Calculated properties

CdZn3Hg2S5Se (space group Cm, monoclinic), +1.2% (001) biaxial strain by r²SCAN → volume 23.3 Å³ per atom
AuGaI4 (space group I-4) by r²SCAN → formation energy -0.55 eV per atom
AgGaSe2O8 (space group C2/m, monoclinic), at the lattice parameters of AgInSe2O8 by r2SCAN0 → calculated band gap 4.07 eV
BaIrNiZn (space group R3m, rhombohedral) by PBEsol → lowest optical phonon at the zone centre (negative if imaginary) 51.07 cm⁻¹, resistivity from phonons at 300 K (in the basal plane) 26.82 μΩ cm, resistivity from phonons at 300 K (along c) 80.69 μΩ cm, electron-phonon coupling constant λ 0.434, electrons' mean free path at 300 K 6.821 nm
LuAl (space group Pm-3m), +1.6% uniaxial strain along [001] by SCAN+rVV10 → density of states within about 0.2 eV of the Fermi level 0.363 states/eV per atom, mean Fermi velocity 6.743 10⁵ m/s, energy relative to the unstrained cell 1.434 meV/atom, uniaxial stress, positive in tension 1.393 GPa
ZnAl3 (space group Cmmm) by r2SCAN+SOC → calculated band gap 0.00 eV
Ag3H2F (space group Immm, orthorhombic), at 1.5 GPa by r²SCAN → volume 11.9 Å³ per atom
YRhC2 (space group Amm2, orthorhombic), +1% [010] uniaxial strain by HSE06 → volume 13.2 Å³ per atom
LaCd2 (space group Fd-3m, cubic) by AM05 → density of states within about 0.2 eV of the Fermi level 0.654 states/eV per atom
LuNi2Si2 (space group I4/mmm, tetragonal), -1% [100] uniaxial strain by r²SCAN (remark: without LO-TO splitting) → highest zone-center phonon 428 cm⁻¹
Ta3NbRh4 (space group I4/mmm, tetragonal) by HSE12s → lowest optical phonon at the zone centre (negative if imaginary) 71.78 cm⁻¹
CdZn7Se2Te6 (space group Pmm2, orthorhombic), -0.8% (010) biaxial strain by r²SCAN → lowest optical phonon at the zone centre (negative if imaginary) 31.89 cm⁻¹, mean electronic relative permittivity 7.547, long-wavelength refractive index (mean over directions) 2.747
NaAgYInI6 (space group R3, rhombohedral), +1% (0001) biaxial strain by HSE06 → strain normal to the (0001) plane -1.090 %
MgBe4CdTe6 (space group P3, trigonal) by HSE06 → calculated band gap 2.87 eV
Ag2HfBr6 (space group P-31m, trigonal) by PET-OMAD-S+D3(BJ) (machine-learned potential) → shear modulus (Hill average) 8.66 GPa, Young's modulus (Hill average) 23.23 GPa, elastic constant C11 44.26 GPa, elastic constant C12 23.80 GPa, elastic constant C13 12.42 GPa, elastic constant C33 37.31 GPa
CsHgInBr6 (space group P312, trigonal) by LDA → bulk modulus 17 GPa